r2SCAN predicts that an iron-on-niobium substitution in ζ-Nb2O5 (remark: this charge state isn't settled) has a local moment on the Fe atom (charge +3, in its PAW sphere) of 2.41 μB, a local moment on the Fe atom (charge 0, in its PAW sphere) of 2.18 μB, a local moment on the Fe atom (charge -2, in its PAW sphere) of 4.08 μB and a local moment on the Fe atom (charge -3, in its PAW sphere) of 3.75 μB.